formula & space group & case & method & remark & ²⁷Al isotropic hyperfine coupling constant [MHz] & b(²⁷Al) = (A∥ − A_iso)/2 [MHz] \\
\hline
alpha-Al2O3 & R-3c & Ca on Al's site next to a vacancy of Al, charge -3, spin 1/2, about C1 symmetry, nucleus: Al with 6 O at 1.82 to 1.97 Å, 3.86 Å from the atom with the most spin & HSE06 & the isotropic part lacks core polarization & 15.1 & 3.85 \\